DFT results

We ran B2GP-PLYP-D3(BJ)//ωB97X-D3(BJ) on the gas-phase dissociative ionization e⁻ + EtSH → CH2CH2SH⁺ (rearranged) + H + 2 e⁻ (parent molecule: ethanethiol) (remark: not checked against measurements) and found that its thermochemical threshold energy at 0 K is 10.88 eV.
We ran B2GP-PLYP-D3(BJ)//ωB97X-D3(BJ) on the gas-phase dissociation GaH(PH3) → GaH + PH3 (remark: not checked against measurements) and found that its bond dissociation energy at 0 K is 0.26 eV.
When gaseous WO2(OiPr)2⁻ (doublet, anion of: diisopropoxodioxotungsten) is calculated with ωB97X-D3(BJ), the Hirshfeld charge on the W atom is 0.63 e, the Hirshfeld charge on each lone O on the central W is -0.48 e, the least positive Hirshfeld charge on one isopropoxo ligand is -0.35 e, the most positive Hirshfeld charge on one isopropoxo ligand is -0.30 e, the Hirshfeld spin population on the W atom is 0.81 and the Hirshfeld spin population on each lone O on the central W is 0.01.
When gallium-doped Al₀.₇₅Sc₀.₂₅N, hexagonal BN-like polymorph with planarity enforced, 16.7% cation-site doping (stress-free, one quasi-random Al28Sc12Ga8N48 cell) is calculated with r2SCAN, the lattice constant a is 3.403 Å and the lattice constant c is 4.325 Å.
When Ca-substituted wurtzite ZnO (8.33% cation-site substitution) (stress-free, one quasi-random Zn44Ca4O48 cell, single domain) is calculated with LDA (remark: not checked against measurements), the elastic constant C11 is 208 GPa, the elastic constant C12 is 134 GPa, the elastic constant C13 is 120 GPa, the elastic constant C33 is 200 GPa and the elastic constant C44 is 36 GPa.
When an O vacancy near the interface of amorphous HfO2 on amorphous InGa3Zn2O8 (2.5 Å into the amorphous InGa3Zn2O8 from interface 1, total charge 0, reaction: the O vacancy + H2 → 2 H on its cations) is calculated with HSE06 + transition-state theory with a kT/h prefactor (remark: one path at one site in one model; not checked against measurements), the log10 of the zero-point-corrected forward rate per second (at 125 °C) is -4.3, the log10 of the zero-point-corrected forward rate per second (at 400 °C) is 3.0, the log10 of the zero-point-corrected reverse rate per second (at 125 °C) is -4.2 and the log10 of the zero-point-corrected reverse rate per second (at 400 °C) is 3.0.
We ran ωB97M-V//ωB97X-D3(BJ) on gaseous ZrMe(OMe) (name: methoxo(methyl)zirconium) (remark: a ground state's spin is unsure) and found that its Zr 4d share of the orbital emptied by vertical ionization is 92 %, its share of the orbital emptied by vertical ionization that lies outside the free atoms' occupied shells is 7 % and its root-mean-square radius of the orbital emptied by vertical ionization is 1.4 Å.
We ran ωB97M-V//ωB97X-D3(BJ) on the gas-phase dissociative ionization e⁻ + GeF(dmamp) → Ge(dmamp)⁺ + F + 2 e⁻ (dmamp: 1-dimethylamino-2-methyl-2-propoxo) (remark: not checked against measurements) and found that its thermochemical threshold energy at 0 K is 10.89 eV.
When the (Ge_Ga + V_Ga) complex in β-gallium(III) oxide (charge 0, spin 1, on the Ga site with 4 O at a mean 1.84 Å and the Ga site with 4 O at a mean 1.84 Å, about C2h symmetry, nucleus: Ga with 4 O at 1.83 to 1.88 Å, 3.25 Å from the atom with the most spin, mean of 4 alike) is calculated with DD-PBE0 on HSE06 geometries (remark: the isotropic part lacks core polarization), the isotropic ⁶⁹Ga hyperfine coupling a is -1.53 MHz and the axial ⁶⁹Ga hyperfine coupling b (A∥ = a + 2b) is 0.20 MHz.
When V_Ti in rutile titanium dioxide in P4₂/mnm, no. 136 (charge 0, spin 1, about C1 symmetry, nucleus: Ti with 6 O at 1.75 to 2.41 Å, 3.12 Å from the atom with the most spin) is calculated with r²SCAN on HSE06 geometries (remark: the state is in doubt), the quadrupole coupling eQVzz/h of ⁴⁷Ti is 45.9 MHz and the net spin on the atom (in its Voronoi cell) is 0.008 electrons.
When a free-standing 0.9 nm thick (0001) film of Pd2Si in P-62m (5 atomic layers, both faces Pd/Si-terminated and cut 1.75 Å above the next Pd/Si layer, 300 K, current along [1-100]) is calculated with PBEsol on rescaled r²SCAN geometries (remark: not checked against measurements), the ballistic conductance per width (Fermi level shifted by -0.2 eV) is 4.35 G₀/nm, the ballistic conductance per width (Fermi level shifted by -0.1 eV) is 3.46 G₀/nm, the ballistic conductance per width (Fermi level shifted by +0.1 eV) is 4.28 G₀/nm and the ballistic conductance per width (Fermi level shifted by +0.2 eV) is 4.46 G₀/nm.
When a gain peak (mostly the O-C stretch of CH3 bonded to O) in the infrared difference spectrum (after less before, reacting groups only, field normal to the surface, 20 cm-1 line width) of the step O-H* + Hf(OMe)4 → O-Hf(OMe)3* + MeOH on hydroxylated (1̄11)-oriented monoclinic HfO₂ surface with 2.3 × 10¹⁴ terminal and 2.3 × 10¹⁴ bridging OH per cm² (1.3 nm² cell) is calculated with r²SCAN+rVV10 (remark: such values missed their lab check in r2SCAN+rVV10; the product may have lower forms), the harmonic wavenumber is 1201 cm-1.
We ran PBE0-D3(BJ)//ωB97X-D3(BJ) on the gas-phase dissociative ionization e⁻ + TeEtF → TeF⁺ + C2H5 + 2 e⁻ (remark: not checked against measurements) and found that its thermochemical threshold energy at 0 K is 11.36 eV.
We ran DD-PBE0 on HSE06 geometries on the (V_Ga + V_N) complex in wurtzite gallium nitride in P6₃mc, no. 186 (charge +2, spin 1, about Cs symmetry, nucleus: Ga with 4 N at 1.93 to 1.94 Å, 1.93 Å from the atom with the most spin, mean of 2 alike) (remark: the sign means little, as η is near 1) and found that its quadrupole coupling eQVzz/h of ⁶⁹Ga is -6.00 MHz.
When ZrO₂ in the polar orthorhombic Pca2_1 structure with Al replacing 6.25% and Ge replacing 3.12% of the cations, charge-balanced by vacancies on 1.56% of the O sites (stress-free, one quasi-random Zr29Al2GeO63 cell) is calculated with LDA (remark: not checked against measurements; the polar phase is strongly distorted), the lattice constant a is 5.191 Å, the lattice constant b is 4.982 Å and the lattice constant c is 5.017 Å.
When the reaction cyclo[CH(SiCl)CHCHCHCH]* → (Cp)* + SiCl* on Si-terminated ZrSi2(021) (axes c < a < b) is calculated with harmonic transition-state theory on r²SCAN+rVV10//rev-vdW-DF2 (remark: the same calculation in rev-vdW-DF2 missed its lab check on barriers), the log10 of the forward rate constant in s⁻¹ (200 °C) is 10.0, the log10 of the forward rate constant in s⁻¹ (300 °C) is 10.7, the log10 of the forward rate constant in s⁻¹ (400 °C) is 11.2 and the log10 of the backward rate constant in s⁻¹ (300 °C, per site at unit coverages) is 4.4.
We ran LAK on r²SCAN geometries on an In atom (neighbours O at 2.19, 2.19, 2.20, 2.23 and 2.24 Å; H at 1.83 Å; nearest metal Ga at 2.95 Å; 1.83 Å from the defect) at an O vacancy holding one H (charge -1; as H on metal; the missing O was bonded to 3 In; nearest metals In at 1.4 Å, In at 2.1 Å, In at 2.3 Å, Zn at 2.9 Å and Zn at 3.3 Å) in amorphous mixed oxide of indium, gallium and zinc in the atomic proportions 4:2:3 (remark: such values missed their lab check, which had only other elements; a learned potential made the glass; it may ionize in a larger cell; metals trap two of the electrons, and in HSE06 such forms are almost never as stable as charge +1) and found that its quadrupole coupling C_Q of ¹¹⁵In is -181 MHz and its field-gradient asymmetry η is 0.71.
When gas-phase cleavage of the parent ion AlH₂(SiH₃)⁺ into the fragment ion AlH(SiH₃)⁺ and atomic H is calculated with ωB97M-V//ωB97X-D3(BJ) (remark: not checked against measurements), the dissociation energy at 0 K is 1.10 eV.
When Tl-doped Si (Fd-3m, 3.12 at.% substitutional Tl, 1.5×10²¹ cm⁻³) (periodic array of neutral dopants, at the undoped r2SCAN lattice, no spin-orbit coupling) is calculated with HSE06 on r²SCAN geometries (remark: this method missed its lab check), the theoretical change in the band gap (undoped host with as many holes in jellium) is 0.004 eV, the optical effective mass (undoped host with as many holes in jellium) is 0.393 m_e and the unscreened plasma energy (undoped host with as many holes in jellium) is 2.33 eV.
We ran r²SCAN+rVV10 on trichloro(cyclopentadienyl)hafnium adsorbed on amorphous Ta₂O₅ with 4.7 OH/nm² (1.27 nm² cell) (remark: includes a surface proton's move; one patch of a glass that a learned potential made; the slab has a lower form) and found that its change in the cell's dipole moment on adsorption (positive if its positive end points outward) is -0.45 e Å, its zero-point correction to the adsorption energy is 0.07 eV and its harmonic entropy of adsorption (250 °C, 1 bar) is -209 J/(mol K).
When the reaction NH2NH* → NHNH* + H* on Ir(211) is calculated with harmonic transition-state theory on RPBE//rev-vdW-DF2, the log10 of the forward rate constant in s⁻¹ (200 °C) is 8.1, the log10 of the forward rate constant in s⁻¹ (300 °C) is 9.1, the log10 of the forward rate constant in s⁻¹ (400 °C) is 9.8 and the log10 of the backward rate constant in s⁻¹ (300 °C, per site at unit coverages) is 0.4.
When zinc diffusing by the vacancy mechanism in pentatitanium trisilicide (Ti₅Si₃) in P6₃/mcm, no. 193 (on Ti's site, paired with a vacancy of Ti) is calculated with RPBE on r²SCAN geometries (remark: the same calculation in r2SCAN missed its lab check), the activation energy of diffusion at a fixed vacancy concentration is 2.09 eV.
When gaseous AlMe2(SiH3) (name: dimethyl(silyl)aluminium) is calculated with ωB97X-D3(BJ), the Hirshfeld charge on the Al atom is 0.51 e, the Hirshfeld charge on each methyl ligand is -0.18 e and the Hirshfeld charge on the silyl ligand is -0.14 e.
When the second intermediate of Si-O bond breaking in the aqueous etching of SiO₂ by HF (modeled with the SiF₃-OSi(OSiH₃)₃ cluster) (3 further explicit waters, etchant at 1 mol/L, associative path; at this point: adduct) is calculated with ωB97M-V/SMD//B3LYP-D4, the Si-O Wiberg bond order (bond to the leaving group) is 0.48, the intrinsic atomic orbital charge on the central Si is 1.99 e and the intrinsic atomic orbital charge on the leaving O is -0.96 e.
We ran rev-vdW-DF2 on chain-C6 adsorbed on Al/Co-terminated CoAl(110) (chain-C6: a chain of bare carbon atoms) (remark: this method missed its lab check) and found that its formation energy (against CH4(g) and H2(g)) is 9.91 eV.
When the gas-phase ion-pair formation e⁻ + InH → In⁺ + H⁻ + e⁻ is calculated with CCSD(T)//ωB97X-D3(BJ) (remark: not checked against measurements), the thermochemical threshold energy at 0 K is 7.49 eV.
We ran ωB97M-V//ωB97X-D3(BJ) on dissociative electron capture by gaseous RhF₂(NH₂) to give RhF(NH₂) + F⁻ (remark: not checked against measurements; a ground state's spin is unsure) and found that its thermochemical threshold energy at 0 K is 0.08 eV.
When tricarbonyl(trimethylenemethane)ruthenium adsorbed on a full inhibitor layer of methanethiol (bound by MeSH → CH3S* + ½ H2; 6.1 per nm²) on clean Cu(111) surface (1.48 nm² cell) is calculated with rev-vdW-DF2//r²SCAN+rVV10 (remark: not checked against measurements), the molecular adsorption energy (negative if bound) is -0.47 eV.
We ran r²SCAN + SOC on D022 tantalum trialuminide in I4/mmm, no. 139 (D022 structure) (remark: not checked against measurements) and found that its product ρλ of resistivity and mean free path (constant mean free path, along a) is 78.3 ×10⁻¹⁶ Ω m², its product ρλ of resistivity and mean free path (constant mean free path, along c) is 73.1 ×10⁻¹⁶ Ω m² and its product ρλ of resistivity and mean free path (constant mean free path, averaged over directions) is 76.5 ×10⁻¹⁶ Ω m².
We ran r²SCAN-D4//ωB97X-D3(BJ) on gaseous TaOBr (name: bromooxotantalum) (remark: the singlet is spin-contaminated, so the true gap may differ much; a ground state's spin is unsure) and found that its electronic energy of the singlet relative to the triplet is 0.03 eV.
We ran r2SCAN on an O atom (bonded to 3 In and 1 Zn; to 2 In and 1 Zn without the defect; 3.90 Å from the defect) at an O vacancy holding two H (charge +2; as one H on metal and a hydroxyl; the missing O was bonded to 2 In and 2 Zn; nearest metals In at 2.2 Å, In at 2.6 Å, Zn at 2.7 Å, Zn at 3.0 Å and In at 3.8 Å) in amorphous mixed oxide of indium, gallium and zinc in the atomic proportions 2:1:2 (remark: such values missed their lab check; a learned potential made the glass; the structure isn't a minimum in HSE06) and found that its quadrupole coupling C_Q of ¹⁷O is 5.83 MHz and its field-gradient asymmetry η is 0.63.
When the CN adsorbate on Mo(110) is calculated with r²SCAN+rVV10//rev-vdW-DF2 (remark: the same calculation in rev-vdW-DF2 missed its lab check), the formation energy (against CH4(g), NH3(g) and H2(g)) is 0.56 eV.